First-principles data

[DFT-r2SCAN] CrGeO4 (space group I41md), (100) surface: work function = 6.2 eV
[DFT-r2SCAN] Pt-Mn-Al compound Pt2MnAl (space group I4/mmm), (213) surface plane: work function = 4.5 eV
[r²SCAN+rVV10] sodium ytterbium selenide NaYbSe2 (space group R-3m), (10-14) surface plane: work function = 5.3 eV
[r²SCAN+rVV10] ScSe3 (space group P21/m), (001) surface: work function = 5.9 eV
[DFT-PBEsol] indium tantalum sulfide InTaS2 (space group P-6m2), (0001) surface plane: work function = 3.6 eV
[DFT-PBEsol] MgZr8 (space group Cmcm), (150) surface: work function = 3.4 eV
[DFT-r2SCAN] Nd2CoC (space group Immm), (001) surface: work function = 3.1 eV
[DFT-r2SCAN] hafnium nitride Hf4N3 (space group C2/m), (101) surface plane: work function = 3.0 eV
[DFT-r2SCAN] Mg-Ir-Al compound Mg2IrAl3 (space group P6_3/mmc), (11-20) surface plane: work function = 4.0 eV
[DFT-r2SCAN] nickel palladium silicide Ni3PdSi4 (space group P2_1/m), (016) surface plane, no spin: work function = 4.7 eV
[DFT-r2SCAN] Pr-Rh-In compound PrRhIn2 (space group Cmcm), (112) surface plane: work function = 3.9 eV
[DFT-r2SCAN] Ta4CoBe (space group P4/mcc), (112) surface, no spin: work function = 4.2 eV
[r²SCAN+rVV10] Ni3B (space group Pnma), (101) surface, no spin: work function = 4.8 eV
[DFT-r2SCAN] Ca-Au-Ga compound Ca2Au3Ga5 (space group Ibam), (120) surface plane: work function = 4.0 eV
[r²SCAN+rVV10] Ti-Mo-Tc compound TiMoTc (space group Cmcm), (011) surface plane: work function = 4.0 eV
[DFT-r2SCAN] hafnium rhodium germanide HfRhGe (space group Pnma), (112) surface plane: work function = 4.5 eV
[DFT-PBEsol] titanium sulfide TiS (space group P6_3/mmc), (10-12) surface plane: work function = 3.6 eV
[DFT-r2SCAN] scandium silicide Sc5Si4 (space group Cmce), (401) surface plane: work function = 3.9 eV
[DFT-PBEsol] tungsten silicide W2Si (space group Fddd), (012) surface plane: work function = 4.6 eV
[r²SCAN+rVV10] (100)-oriented C15 ScAl2 surface: work function = 3.7 eV
[DFT-r2SCAN] TiCoSi (space group Pnma), (101) surface: work function = 3.9 eV
[DFT-r2SCAN] zirconium copper phosphide Zr4CuP (space group P4/mcc), (201) surface plane: work function = 3.5 eV
[r²SCAN+rVV10] strontium cadmium oxide Sr3CdO (space group P4/mmm), (110) surface plane: work function = 2.6 eV
[DFT-r2SCAN] ZrTa2Al4 (space group I4/mmm), (321) surface: work function = 4.1 eV